First-principles data

crystal; case; theory; remark; core-level O 1s binding-energy shift (relative to its element's mean in the defect-free film) [eV]
amorphous InGaZnO4 cooled from the melt at 3 K/ps; "O atom (of a hydroxyl; neighbours Ga at 1.91 Å (which has 5 O), In at 2.31 Å (3 O); H at 0.967 Å; 0.97 Å from the defect) at interstitial H (charge -1; as a hydroxyl; nearest metals Ga at 2.4 Å, In at 2.6 Å, Ga at 2.7 Å, Ga at 2.9 Å and Zn at 3.1 Å)"; HSE06 ΔSCF on r²SCAN geometries; "a learned potential made the glass; metals trap two of the electrons, and in HSE06 such forms are almost never as stable as charge +1; without the cell's charged background, about 0.2 eV higher per unit of positive charge"; 0.68